Computed values

Q: What does DD-r2SCANH+SOC give for Ba4Hf3O10 (I4/mmm) (shear strain of +1.5% between the [100] and [001] directions)?
A: The theoretical band-gap energy is 6.18 eV.

Q: What does r2SCAN+D3(BJ) give for VNb5N6 (P-62m)?
A: The theoretical band-gap energy is 0.00 eV.